A neutral Zr vacancy defect in ZrHf3N2 (C2/m) (36-atom cell, chemical potentials of the pure elements) was studied in HSE06 (remark: doubtful: it includes the strain energy of another functional's geometry), where its energy of formation equals 4.0 eV.
Sn2Co4YGe4 (I-42m) was studied in r²SCAN, where its enthalpy of formation equals -0.2 eV atom⁻¹.
Within PET-MAD-S 1.6 (machine-learned potential), Ti6SnPb (Amm2) is found to have an excess enthalpy over a mechanical mixture of Cmcm Ti3Sn and Cmcm Ti3Pb of 8.418 meV per atom.
The (010) surface of CdZn3S2Se2 (Cm) (9.9 Å film) was studied in LDA, where its IP equals 5.9 eV.
Within PBEsol, the Zn3RhCa2(10-10) surface (P6_3/mmc) (film 4.6 angstroms in thickness) is found to have a DOS near EF (about ±0.2 eV) of 0.690 states/eV per atom.
Within r²SCAN+SOC, a P-on-C substitution in TiZr2C (P-6m2) (on 1 of 8 sublattice sites) (remark: doubtful: the average over energy may be far from the value at the Fermi level itself, and can even change the other way) is found to have a DOS near EF (about ±0.4 eV) of 0.794 states/eV per atom.
Within mBEEF, an In-on-Al substitution in Al2Co3Mo (P4/mmm) (doped with 25% indium) is found to have a DOS near EF (about ±0.4 eV) of 0.573 states/eV per atom.
A Ga-on-In substitution (site 1 of 3) in In8PdY2 (P4/mmm) (on 1 of 24 sublattice sites) was studied in PBEsol, where its ΔE_sub equals 0.0 eV.